Simulation summary

(10-11) rhombohedral Ag4SrAs2 surface (space group R-3m), film 3.9 angstroms in thickness by DFT (PBE) => density of states within about 0.2 eV of the Fermi level 0.348 states/eV per atom
SnGeSe4 (space group P2/m), sheet, 2 layers by rev-vdW-DF2 (remark: doubtful) => density of states within about 0.2 eV of the Fermi level 0.121 states/eV per atom